Simulation summary

interstitial H in a stack of amorphous HfO2 between TaN(001) electrodes, 3.2 Å inside the electrode from interface 1, 8.0×10¹³ per cm² by r2SCAN (remark: one site in one model) -> nearest-neighbor distance of the H atom, to Ta 1.84 Å, Bader charge of the H atom -0.56 e